When the band of the bend of CH bonded to two C and Ru (the 2nd highest in wavenumber of 5 such; one mode per cell) at the reacting site before the step O-Ru(C5H5)* + H2O + H2O → O-Ru(OH)* + CpH + H2O (earlier: RuCp2 binds at O-H and loses Cp as CpH) on hydroxylated α-cristobalite SiO<sub>2</sub>(101) (single silanols, 4.9 OH/nm²) (1.6 nm² surface cell) is calculated with rev-vdW-DF2 (remark: not checked against measurements), the out-of-plane IR intensity per cell is 0.0 km/mol.